Computed values

When CmAlH6 (R-3m) is calculated with r2SCAN, the total moment μ_tot is 0.00 μB per formula unit. When EuCm3(PO4)4 (Cm) is calculated with r2SCAN, the total moment μ_tot is 13 μB per formula unit and the Js is 0.49 T. We ran r2SCAN on NaCm(CO3)2 (Pmc21) and found that its total moment μ_tot is 0.00 μB per formula unit. We ran r2SCAN+rVV10 on CsCmTe4 (P4/nbm) and found that its total moment μ_tot is 0.00 μB per formula unit. When U2CmO6 (Cc) is calculated with r2SCAN+U, the total moment μ_tot is 10 μB per formula unit and the Js is 0.95 T. We ran r2SCAN on FeGaCm3S7 (P63) and found that its total moment μ_tot is 0.00 μB per formula unit. When Cs2LiCmI6 (Fm-3m) is calculated with r2SCAN+rVV10, the total moment μ_tot is 7 μB per formula unit and the Js is 0.19 T. We ran r2SCAN on SrCaBiCmO6 (P-1) and found that its total moment μ_tot is 0.00 μB per formula unit. We ran r2SCAN on Pb2CmSbO6 (C2/c) and found that its total moment μ_tot is 0.00 μB per formula unit. When CmS (Fm-3m) is calculated with r2SCAN, the total moment μ_tot is 0.00 μB per formula unit. When CmHBr2 (P63/mmc) is calculated with r2SCAN+rVV10, the total moment μ_tot is 0.00 μB per formula unit. We ran r2SCAN on AcCmN2 (R-3m) and found that its total moment μ_tot is 7 μB per formula unit, its Js is 1.11 T and its spin polarization P at the Fermi energy is 99 %.